Simulation summary

Be4CdTe5 in P3m1 by r²SCAN → cell volume per atom 25.0 A^3/atom
Pd3Cu3Ga2 in Pmmm by BEEF-vdW → cell volume per atom 14.2 A^3/atom
Sr2Ca2AsBiO in I4mm by PET-OMat-S+D3(BJ) (machine-learned potential) → cell volume per atom 26.2 A^3/atom
CuGa2PS2 in I-4m2, +1.5% [001] uniaxial strain by AM05 → cell volume per atom 19.1 A^3/atom
HfZrSn2S8 in P2/m by rev-vdW-DF2 → cell volume per atom 22.8 A^3/atom
ScMn2Zn4 in I4/mmm by GGA-PBEsol (remark: not the ground state; doubtful: two programs disagree under PBEsol) → cell volume per atom 14.2 A^3/atom
BiPb2TaO6 in I4/m by GGA-PBEsol → cell volume per atom 14.8 A^3/atom
BaTeP2O8 in C2/m by HSE → cell volume per atom 15.1 A^3/atom